[r2SCAN+rVV10] triclinic Al13MgNaTe20 (#1): incompressibility = 23 GPa
[r2SCAN] Cs2La3Y3Ge5Se7 (P1): incompressibility = 35 GPa
[r2SCAN] rhombohedral AsCuGeS (#160): incompressibility = 76 GPa
[PBEsol] La3Y2Hf5N10 (C2/m): incompressibility = 206 GPa